Within optB88-vdW, Mg3Zn2Se5 (#119) ([110] axis strained uniaxially by +1%) is found to have a strain energy of 0.317 meV/atom and a uniaxial stress (tension positive) of 0.353 GPa.

BaZnO2 (P3121) (-3% uniaxial strain along [1-100]) was studied in rigid-ion Morse (force field), where its strain energy equals 3.543 meV/atom and its uniaxial stress (tension positive) equals -2.199 GPa.

Within AM05, Cd3HgS2Te2 (P3m1) (-1% uniaxial strain along [0001]) is found to have a strain energy of 0.583 meV/atom and a uniaxial stress (tension positive) of -0.595 GPa.

rhombohedral perovskite LaAlO3 ([0001] axis strained uniaxially by +0.8%) was studied in PET-OMAD-S (machine-learned potential), where its strain energy equals 0.922 meV/atom and its uniaxial stress (tension positive) equals 3.165 GPa.

Within r²SCAN, tetragonal PbTiO3 (+1.5% equibiaxial strain in (110)) is found to have a strain energy of 3.022 meV/atom and a half-trace of the in-plane stress tensor (compression negative) of 2.763 GPa.

CsRb2At3 (P-3m1) (+1% biaxial strain in the (0001) plane) was studied in r²SCAN, where its strain energy equals 0.360 meV/atom and its half-trace of the in-plane stress tensor (compression negative) equals 0.101 GPa.

3R-WS2 ([1-100] axis strained uniaxially by -0.8%) was studied in optB88-vdW, where its strain energy equals 0.841 meV/atom and its uniaxial stress (tension positive) equals -1.849 GPa.

A-type La2O3 ([11-20] axis strained uniaxially by +1.5%) was studied in optB88-vdW, where its strain energy equals 1.092 meV/atom and its uniaxial stress (tension positive) equals 1.395 GPa.